First-principles data

amorphous-phase In₂O₃, O atom (bonded to 4 In; 2.90 Å from the defect) at an O vacancy (charge 0; the missing O was bonded to 3 In; nearest metals In at 1.5 Å, In at 1.8 Å, In at 3.0 Å, In at 3.6 Å and In at 3.7 Å) by DFT (r2SCAN) (remark: not checked against measurements; a learned potential made the glass; with the core hole its sign may differ) => initial-state O 1s core-level shift (CLS) from the mean O binding energy in the defect-free film -0.01 eV, initial-state oxygen 1s core-electron binding energy minus that of the same atom without the defect -0.08 eV